Relaxed structures from a DFT study of Al on Si's site next to Y on Hf's site in HfSiO4 (I41/amd)

They can include metastable forms, forms that only their symmetry keeps from distorting, and reference structures, such as a clean host or a free molecule. Many lattices were held, and may come from another functional. Learned potentials proposed many of the starting structures, and made any amorphous part.

A supercell with the defect (1 Al, 29 Hf, 120 O, 29 Si and 1 Y atoms, charge -1, net moment 1 μB), relaxed in HSE06:
180
Lattice="9.8718 3.2906 8.9562 3.2906 -9.8718 -8.9562 -3.2906 9.8718 -8.9562" pbc="T T T"
O -0.015 0.438 -16.765
Si -0.001 1.644 -15.674
O 1.068 -1.642 -15.297
O 1.208 1.647 -14.589
Hf 3.294 1.639 -14.182
O 3.304 -0.39 -13.685
O 0.006 3.721 -13.1
Si 3.299 -1.646 -12.67
Hf 0.001 1.644 -12.69
O 2.08 -4.956 -12.276
O 2.065 1.663 -12.265
O 4.503 1.678 -12.257
O 2.07 -1.643 -11.597
O 4.498 -1.643 -11.568
Si 3.294 -4.943 -11.195
Si 3.283 1.652 -11.192
Hf 0.003 4.936 -11.2
O -0.003 0.425 -10.789
O -0.007 2.853 -10.783
O 6.578 2.872 -10.769
O 6.571 0.439 -10.734
O 3.296 -6.154 -10.109
O 3.295 -3.727 -10.116
O 3.286 0.439 -10.109
O 3.278 2.865 -10.106
Hf 3.291 -8.228 -9.704
Hf 3.292 -1.644 -9.705
Si -0.004 1.636 -9.707
Si 6.569 1.663 -9.685
Hf 3.285 4.932 -9.709
O 1.21 -1.64 -9.297
O 5.36 -1.643 -9.272
O -1.211 4.919 -9.301
O 1.214 4.909 -9.305
O 5.359 4.952 -9.288
O -1.27 8.226 -8.741
O 5.373 -4.933 -8.609
O 1.211 1.626 -8.63
O 5.348 1.67 -8.613
O 7.78 1.666 -8.607
Hf 3.311 -4.936 -8.209
Si 6.583 -1.638 -8.21
Hf 3.276 1.649 -8.207
Si 0.003 4.877 -8.216
Si 6.581 4.937 -8.216
O 3.297 -7.011 -7.795
O 3.289 -2.858 -7.799
O 3.284 -0.427 -7.795
O 3.29 3.738 -7.797
O 3.25 6.173 -7.78
O -0.003 3.649 -7.158
O 6.589 -2.848 -7.125
O 6.572 -0.423 -7.13
O 6.567 3.729 -7.131
O 0.019 6.043 -7.11
O 6.606 6.15 -7.142
Hf 6.591 -4.921 -6.707
Si 3.289 -1.645 -6.719
Hf -0.005 1.624 -6.716
Hf 6.546 1.654 -6.718
Si 3.288 4.944 -6.707
Y -0.093 8.224 -6.746
O 2.156 8.227 -6.358
O 2.1 -4.941 -6.312
O 4.52 -4.929 -6.299
O 2.066 1.647 -6.307
O 4.482 1.653 -6.306
O 8.56 1.65 -6.279
O 8.658 -1.639 -5.653
O 2.075 -1.648 -5.638
O 4.505 -1.647 -5.642
O 2.083 4.927 -5.623
O 8.655 4.932 -5.639
O 4.512 4.956 -5.643
Si 3.304 -4.938 -5.226
Hf 6.584 -1.637 -5.232
Si 3.275 1.65 -5.221
Si 9.785 1.649 -5.225
Hf 0.011 4.938 -5.227
Hf 6.577 4.941 -5.226
Al 3.499 8.227 -5.167
O 6.584 -6.145 -4.813
O 6.593 -3.714 -4.806
O 0.001 0.422 -4.811
O 6.551 0.431 -4.805
O -0.003 2.851 -4.818
O 6.549 2.867 -4.807
O 6.586 7.01 -4.816
O 0.015 6.97 -4.73
O 3.298 -3.724 -4.152
O 9.871 -3.72 -4.159
O 3.282 0.427 -4.156
O 9.838 0.435 -4.148
O 3.289 2.854 -4.136
O 9.84 2.86 -4.141
O 3.315 6.961 -4.044
O 3.32 9.493 -4.041
Hf 9.887 -1.644 -3.754
Si 6.588 -4.935 -3.734
Hf 3.29 -1.647 -3.737
Si -0.001 1.642 -3.736
Si 6.567 1.65 -3.733
Hf 3.291 4.954 -3.697
Si 6.594 8.223 -3.737
O 1.212 -1.652 -3.321
O 5.376 -1.648 -3.328
O 7.81 -1.641 -3.34
O 1.223 4.903 -3.304
O 5.374 4.928 -3.314
O 7.798 4.937 -3.32
O 5.374 -4.934 -2.654
O 7.8 -4.944 -2.652
O 1.211 1.64 -2.653
O 7.787 1.656 -2.658
O 7.807 8.227 -2.659
O 5.362 1.644 -2.645
O 5.385 8.217 -2.649
Hf 9.876 -4.938 -2.251
Si 6.598 -1.645 -2.26
Hf 3.285 1.645 -2.243
Hf 9.874 1.645 -2.249
Si 6.587 4.934 -2.238
Hf 3.285 8.228 -2.239
O 3.297 -2.865 -1.861
O 9.906 -2.864 -1.861
O 3.295 -0.429 -1.862
O 9.915 -0.43 -1.859
O 3.3 3.718 -1.808
O 3.292 6.15 -1.78
O 6.623 -2.868 -1.188
O 6.621 -0.424 -1.187
O 6.584 3.718 -1.158
O 6.589 6.145 -1.156
O 6.548 10.298 -1.173
Si 3.301 -1.646 -0.777
Si 9.921 -1.648 -0.79
Hf 6.571 1.648 -0.755
Hf 6.58 8.227 -0.755
Si 3.299 4.931 -0.727
O 11.082 -4.936 -0.343
O 8.65 1.626 -0.336
O 2.077 1.661 -0.339
O 4.504 1.665 -0.343
O 4.509 8.227 -0.328
O 4.559 -1.646 0.23
O 8.694 -1.646 0.25
O 11.117 -1.649 0.308
O 4.518 4.938 0.345
O 8.653 4.909 0.325
Hf 6.645 -1.646 0.68
Si 9.871 1.639 0.738
Si 3.293 1.699 0.745
Hf 6.585 4.93 0.748
Hf 6.566 11.518 0.734
O 6.573 9.435 1.143
O 6.539 0.406 1.177
O 6.583 2.842 1.155
O 6.592 7.006 1.157
O 9.895 0.426 1.813
O 3.304 0.532 1.849
O 9.866 2.848 1.823
O 3.292 2.923 1.809
Hf 9.899 -1.648 2.191
Si 6.577 1.636 2.247
Si 6.585 8.227 2.228
O 7.901 -1.647 2.504
O 7.795 4.92 2.646
O 5.375 4.932 2.651
O 7.803 1.626 3.307
O 5.373 1.652 3.335
O 7.794 8.226 3.315
Hf 9.867 1.635 3.73
Si 6.586 4.929 3.731
O 9.873 -0.434 4.14
O 6.593 3.725 4.816
Hf 6.577 1.628 5.256
O 8.659 1.657 5.628
O 8.658 4.94 6.301
Si 9.866 1.646 6.713
O 9.844 2.867 7.784
